HSE06 run on zinc blende GaSb [#216], C_Ga, charge +1 finished: interatomic separation r(C-Sb) for the 4 Sb atoms closest to C = 2.31 Å, radial force constant kr between C and each of its 4 nearest Sb neighbours = 4.4 eV/Å²
ωB97M-V//ωB97X-D3(BJ) run on gaseous BCl2(NCO), name: dichloro(isocyanato)borane finished: Cl 3p AO contribution to the ionized MO (vertical ionization) = 61 %, N 2p AO contribution to the ionized MO (vertical ionization) = 25 %, O 2p AO contribution to the ionized MO (vertical ionization) = 11 %, rms radius of the hole orbital for vertical ionization = 2.2 Å
r2SCAN run on the antiphase boundary on (1 0 0) with displacement vector 1/3[0 0 1] in C11b WSi2 finished: largest interstitial void radius (void center to nearest nucleus) = 1.84 Å
LDA on r²SCAN+rVV10 geometries run on 180° domain wall on the (010) plane of Pca2_1 Hf0.944Si0.056O2, with the tetragonal pattern kept and the polar layers in register, one random arrangement of 216 sites (remark: not checked against measurements; the walls aren't all flat; a lower form on the path isn't counted) finished: domain wall energy density = 167 mJ/m², mean barrier for the wall to move one step, held flat (with oxygen staying in its cation tetrahedron) = 87 mJ/m²
PBEsol run on Gd,Ge-codoped polar orthorhombic (Pca2_1) ZrO2 with Gd on 6.25% and Ge on 3.12% of the cation sites and compensating vacancies on 1.56% of the O sites, stress-free, one quasi-random Zr29Gd2GeO63 cell, uniform polarization reversal through the tetragonal structure (remark: the same calculation in r2SCAN+rVV10 missed its lab check; probably an upper bound; real films switch at far lower fields) finished: intrinsic Ec from the steepest slope of the path (forward) = 8.8 MV/cm, Ec,int from the path's maximum slope, backward direction = 6.3 MV/cm
rev-vdW-DF2 run on elementary step N2* → 2N* on Rh(111) with a N precoverage of 6.0 × 10¹⁴ atoms/cm², 1.01 nm² cell (remark: this method missed its lab check on clean surfaces' barriers; the layer rearranges into a lower form than its reference; the layer has a lower arrangement that the search missed) finished: ETS − E(separately adsorbed products) = 1.87 eV
r²SCAN-D4//ωB97X-D3(BJ) run on appearance of Cl⁺ from gaseous GaCl3(PH3) under electron impact (co-products: GaCl2(PH3) + 2 e⁻) (remark: not checked against measurements) finished: reaction threshold energy from thermochemistry at 0 K = 17.30 eV
rev-vdW-DF2 run on amorphous SiO2 surface with 4.1 OH groups per nm², band of the bend of OH bonded to Si (mixed with the Si-O stretch of OH bonded to Si; motion of the slab's own bonds; the 2nd highest in wavenumber of 4 such; one mode per cell) at the reacting site before the step O-H* + SiMe2(NMe2)2 → O-SiMe(NMe2)2* + CH4, 1.5 nm² cell (remark: not checked against measurements; one small patch, and a learned potential made the glass) finished: IR band intensity per simulation cell (electric field along the surface normal) = 0.0 km/mol
rev-vdW-DF2//r²SCAN+rVV10 run on initially bare Ag(111), after adsorbing 13.9 Cl per nm², reaction 1/2 Cl2(g) → Cl(surface), 0.86 nm² cell (remark: r2SCAN+rVV10 missed its lab check; a rebuilt layer, which a real surface needn't reach) finished: coverage-averaged reaction energy, 0 → this coverage = -1.24 eV, interval-averaged reaction energy (coverage from 10.4/nm² to the current coverage) = -1.04 eV
rev-vdW-DF2//r²SCAN+rVV10 run on AlMe3 adsorbed on amorphous InGaZnO4 with 6.9 OH per nm², coverage 0.86 per nm², intact (remark: not checked against measurements; one small patch, and a learned potential made the glass; counts from the monomer, though the vapour can be largely dimers; the surface is metastable, as it has a lower form; at best metastable, as a reacted form is lower in r2SCAN+rVV10) finished: adsorption energy (negative if bound) = -1.58 eV
r2SCAN run on Ru [Fm-3m], As on Ru's site at the coherent twin boundary on (111) (remark: this method missed its lab check; the reference site may not be converged) finished: Δγ per 1% of sites (dilute random solution estimate) = 18.0 mJ/m²
HSE06 on r²SCAN geometries run on amorphous In-Ga-Zn-O (In:Ga:Zn = 5:1:6), O atom (bonded to 3 In and 1 Zn at 2.06 to 2.20 Å), defect-free, quenched sample 2 (remark: such values missed their lab check; a learned potential made the glass) finished: ¹⁷O quadrupole coupling constant (C_Q) = -2.11 MHz
r²SCAN + T-matrix and Boltzmann transport run on corundum (Al2O3), Pd_Al, charge +1, no free-carrier scattering, 1e20 defects/cm³, averaged over directions (remark: this method missed its lab check on dopants that give free carriers; the defect's scattering is probably a little low) finished: κ_lat at 300 K with boundary scattering (L = 20 nm) = 11.3 W/mK, κ_lat at 300 K with boundary scattering (L = 100 nm) = 17.8 W/mK, κ_lat at 300 K with boundary scattering (L = 1000 nm) = 25.8 W/mK
RPBE ΔSCF on r²SCAN+rVV10 geometries run on cobalt (0001) bearing a complete H adlayer in the fcc positions, surface Co atom (bonded to 12 Co; 2.0 Å below the surface's top heavy atom; one of 16 alike) (remark: its calibration, in a metal, may not carry over; about the mean of a spin-split line) finished: Fermi-referenced Co 2p3/2 XPS binding energy calibrated to a single measured peak = 778.28 eV
harmonic transition-state theory on rev-vdW-DF2 run on the reaction CH2CCCH2CHC* + O* → CH2CCCHCHC* + OH* on Ir(211) (remark: this method missed its lab check on barriers) finished: log10 of the forward rate constant in site⁻¹ s⁻¹ at 200 °C and unit coverages = 1.3, log10 of the forward rate constant in site⁻¹ s⁻¹ at 300 °C and unit coverages = 3.3, log10 of the forward rate constant in site⁻¹ s⁻¹ at 400 °C and unit coverages = 4.7, base-10 logarithm of the per-site reverse rate constant in s⁻¹ at 300 °C and unit coverages = 2.5
PBE0-D3(BJ)/SMD//B3LYP-D4 run on aqueous cleavage of the Si-O bond of Si(OH)2-O in the ring Si(OH)2O(Si(OH)2O)2 (a cluster model of strained SiO2) by OH⁻, 3 further explicit waters, etchant at 1 mol/L, associative path (remark: this method missed its lab check) finished: overall free-energy barrier ΔG‡ (25 °C, largest climb from the reactants or any earlier minimum) = 58.8 kJ/mol, log10 of the Eyring rate constant per bond (s⁻¹) at 25 °C and 1 M etchant = 2.5